{"formula": "SnSSe", "sg": "Cm, no. 8", "xc": "DFT-HSE06", "computed smallest direct gap [eV]": 1.530}
{"formula": "Sc2SeTe2", "sg": "R-3m, no. 166", "xc": "DFT (LDA)", "remark": "doubtful", "density of states within about 0.2 eV of the Fermi level [states/eV per atom]": 0.141}
{"formula": "HgRuAs2", "sg": "R3m, no. 160", "xc": "DFT-PBEsol", "density of states within about 0.2 eV of the Fermi level [states/eV per atom]": 0.814, "mean Fermi velocity [10⁵ m/s]": 3.702}
{"formula": "gallium arsenide", "sg": "R-3m, no. 166", "xc": "DFT (LDA)", "remark": "doubtful: the gap is so narrow that the bands may be crossed or inverted", "computed smallest direct gap [eV]": 0.501, "measured": "GaAs (cubic, F-43m): band gap 1.42 eV (direct)"}
{"formula": "δ-niobium nitride", "case": "pressure: 2.5 GPa", "xc": "rev-vdW-DF2", "mean Fermi velocity [10⁵ m/s]": 8.621}
{"formula": "2H-CuGaO2", "sg": "P63/mmc", "xc": "HSEsol", "computed band gap [eV]": 2.43, "measured": "CuGaO2 (delafossite): optical gap 3.6 eV (direct absorption edge)"}
{"formula": "Rb2CrVF10", "sg": "Pmc2_1, no. 26", "xc": "PBE+U", "volume [Å³ per atom]": 17.0}
{"formula": "LiZr2S4", "sg": "C2/m, no. 12", "case": "biaxially strained by -1.2% in the (100) plane", "xc": "DFT-PBEsol", "volume [Å³ per atom]": 19.3}
{"formula": "Bi3NiO6", "sg": "P31c", "xc": "PBE+U", "formation energy [eV per atom]": -1.29}
{"formula": "PbZnSSe", "sg": "P3m1, no. 156", "case": "-0.75% strain applied along the [1-100] axis", "xc": "PBE0@PBE", "remark": "doubtful: the step to a band edge, which was taken from another method's bands, may not hold here", "computed smallest direct gap [eV]": 1.196}
{"formula": "TiTaAl4", "sg": "Amm2, no. 38", "case": "biaxially strained by -1% in the (010) plane", "xc": "DFT-PBE", "density of states within about 0.2 eV of the Fermi level [states/eV per atom]": 0.418, "energy relative to the unstrained cell [meV/atom]": 2.384, "mean in-plane stress, positive in tension [GPa]": -2.458}
{"formula": "W2Mo2SeTe7", "sg": "P3m1, no. 156", "xc": "rev-vdW-DF2", "volume [Å³ per atom]": 24.8}